When orthorhombic Al2Mn2O9Sb2 [Pbam] is calculated with DFT (r2SCAN), the magnetic moment per atom is 0.53 μ_B/atom.
We ran DFT-PBEsol on cubic CeF6Tl3 [Fm-3m] (under an applied pressure of 1 GPa) and found that its magnetic moment per atom is 0.08 μ_B/atom.
We ran PW91 on hexagonal Fe6Si6Ta [P6/mmm] (remark: not the ground state) and found that its magnetic moment per atom is 0.59 μ_B/atom.
When orthorhombic FeLi2O3 [Cmc2_1] ((100) biaxial strain, ε = -1%) is calculated with LDA+U, the magnetic moment per atom is 0.00 μ_B/atom.
When MoNbTi2O8 [C2/m] (at 2 GPa) is calculated with optB88-vdW, the magnetic moment per atom is 0.17 μ_B/atom.
We ran AM05 on rhombohedral CoPd [R-3m] (-2.25% biaxial strain in (0001), no Poisson relaxation) (remark: not the ground state) and found that its magnetic moment per atom is 0.00 μ_B/atom. Measurements on unstrained CoPd (Fm-3m) find a saturation moment per atom of 1.16 μB (extrapolated to 0 K and infinite field, magnetic induction).
When tetragonal Ba2O6RuTi [P4/mmm] ((001) biaxial strain, ε = -1%) is calculated with DFT-PBE (remark: doubtful), the magnetic moment per atom is 0.04 μ_B/atom.
When hexagonal Ir2O9Sr3V [P6_3/mmc] is calculated with DFT (r2SCAN), the magnetic moment per atom is 0.07 μ_B/atom.
We ran LDA+U on orthorhombic iron antimonate [F222] ((100) biaxial strain, ε = +1.6%) and found that its magnetic moment per atom is 0.00 μ_B/atom.
When FeCrAsO5 [C2/c] is calculated with DFT (r2SCAN), the magnetic moment per atom is 0.00 μ_B/atom.
When rhombohedral EuSSeTl [R3m] (in the YbTlSSe lattice) is calculated with DFT (r2SCAN), the magnetic moment per atom is 1.57 μ_B/atom.
When trirutile-type nickel tantalate (AFM, alternating (001) planes) is calculated with DFT-PBE, the magnetic moment per atom is 0.00 μ_B/atom.
When orthorhombic iron(III) niobate [Cmmm] (AFM, alternating (010) planes) is calculated with DFT (LDA), the magnetic moment per atom is 0.00 μ_B/atom.
When a 2D sheet of Br6GdLu is calculated with hybrid DFT (HSE06), the magnetic moment per atom is 0.88 μ_B/atom.
When TiCo [Pm-3m] (+1.5% biaxial strain in the (001) plane) is calculated with DFT (r2SCAN) (remark: doubtful), the magnetic moment per atom is 0.44 μ_B/atom.
When IrCo [R-3m] is calculated with DFT-PBE, the magnetic moment per atom is 0.84 μ_B/atom.